First-principles data

When Fe1 Sc5 Zn4 (P4/mmm) is calculated with HSE06, the calculated band-gap energy is 0.00 eV. When Ba1 Br2 H1 (P2/m) is calculated with DSH, the calculated band-gap energy is 7.19 eV. We ran HISS on Au1 Cu1 F6 (P21/c) and found that its calculated band-gap energy is 0.38 eV. We ran r2SCAN on Co2 Ir1 Ta2 (P4/mbm) and found that its calculated band-gap energy is 0.00 eV. When Ag5 Se4 Sr1 (Immm) is calculated with r²SCAN-L, the calculated band-gap energy is 0.00 eV. We ran HSE06 on Ga2 Ru1 Sc6 (P-62m) and found that its calculated band-gap energy is 0.00 eV. When a nanosheet of F2 O2 U1 is calculated with HISS, the calculated band-gap energy is 6.73 eV. When the (100) face of Al2 Ba3 Sn2 (Immm) (film thickness 4.6 Å) is calculated with HSE06, the calculated band-gap energy is 0.00 eV. When Ba1 O3 Rh1 Sr1 (C2/m) is calculated with r2SCAN, the calculated band-gap energy is 0.00 eV. When a slab model of the (100) surface of As1 Pd1 Y1 (slab thickness of about 14 Å, surface indexed in the ordered cell) is calculated with PBEsol, the calculated band-gap energy is 0.00 eV. We ran MGGAC on Ca3Ag2Zn (P4/mmm) and found that its calculated band-gap energy is 0.00 eV. When ordered Al0.25Ga0.75As0.75Sb0.25 (Cm) is calculated with HSE06, the calculated band-gap energy is 0.76 eV. We ran HSE03 on a nanosheet of Cl1 Zr1 (P-3m1) (1 monolayer) and found that its calculated band-gap energy is 0.00 eV. When the (110) face of Bi3 Se2 Te2 (C2/m) (film thickness 8.3 Å) is calculated with HSE06, the calculated band-gap energy is 0.31 eV. When the (11-20) face of F6 Fe1 Li1 Ra1 (P312) (film thickness 5.3 Å) is calculated with HISS, the calculated band-gap energy is 6.38 eV. We ran HSE06 on the (100) surface of Ti6RhCu (I4/mmm) (4.3 Å film) and found that its calculated band-gap energy is 0.00 eV.